Simulation summary

formula  method  band offset VBM(SrTiO3) − VBM(SrCN2) [eV]  band offset CBM(SrTiO3) − CBM(SrCN2) [eV]
SrTiO3(110) (Pm-3m)/SrCN2(01-12) (R-3m) interface  r2SCAN+rVV10 with HSE06 band edges  -0.53  -1.60